First-principles data

We ran DFT-r2SCAN on a Zn atom (bonded to 4 O; 3.85 Å from the defect) at an O vacancy holding one H (charge -1; as H on metal; the missing O was bonded to 2 In and 2 Ga; nearest metals Ga at 1.8 Å, Ga at 2.3 Å, In at 2.5 Å, Zn at 3.4 Å and In at 3.5 Å) in amorphous phase of InGaZnO₄ (270 K/ps quench) (remark: not checked against measurements; a learned potential made the glass; the structure isn't a minimum in HSE06; it may ionize in a larger cell; metals trap two of the electrons, and in HSE06 such forms are almost never as stable as charge +1; includes a lasting rearrangement of the glass; without the cell's charged background, about 0.2 eV higher per unit of positive charge; with the core hole its sign may differ) and found that its Zn 1s BE shift (initial state only) vs. mean Zn BE of the defect-free film is 0.29 eV and its change in the atom's initial-state Zn 1s binding energy on introducing the defect is 0.31 eV.